Simulation summary

r2SCAN with semicore states gives an O atom (bonded to 2 In and 2 Zn at 1.91 to 2.33 Å) in am-InGaZnO4 (melt-quench model no. 5, without defects) (remark: such values missed their lab check; a learned potential made the glass) a ¹⁷O C_Q of -2.82 MHz.